Computed values

FeK2CsO4 in I-42m, No. 121 | r2SCAN+U (remark: the magnetic order is undecided) | magnetic moment per atom 0.00 μB per atom
YAgSn2Se4 in Cmmm | r2SCAN | magnetic moment per atom 0.00 μB per atom
PbCd3K2Sb4 in Cm, No. 8 | r2SCAN | magnetic moment per atom 0.00 μB per atom
KCuS in Pnma | PBEsol | magnetic moment per atom 0.00 μB per atom
A15 PtNb3 in Pm-3n, No. 223 | r2SCAN | magnetic moment per atom 0.00 μB per atom
Ni2CoB3 in Cmcm, No. 63 | r2SCAN | magnetic moment per atom 0.00 μB per atom
FeThH8 in Amm2, No. 38 | r2SCAN | magnetic moment per atom 0.00 μB per atom
TaWOs3Ir3 in P63/mmc | r2SCAN | magnetic moment per atom 0.00 μB per atom
MnO2 in C2/m, No. 12 | r2SCAN+U | magnetic moment per atom 0.60 μB per atom
FeNa2N2 in Ibam, No. 72 | r2SCAN | magnetic moment per atom 0.00 μB per atom
tetragonal TaNaO3 | r2SCAN | magnetic moment per atom 0.00 μB per atom
Hg2SO4 in P2/c, No. 13 | HSE06 | magnetic moment per atom 0.00 μB per atom
Rh3Ni2Ca in P6/mmm, No. 191 | PBE | magnetic moment per atom 0.00 μB per atom
SnZnLi2Se4 in Pc, No. 7 | r2SCAN | magnetic moment per atom 0.00 μB per atom
La3Li4Ge4 in Immm, No. 71 | r2SCAN | magnetic moment per atom 0.00 μB per atom
OsAgBr6 in R-3, No. 148 | r2SCAN+rVV10 | magnetic moment per atom 0.00 μB per atom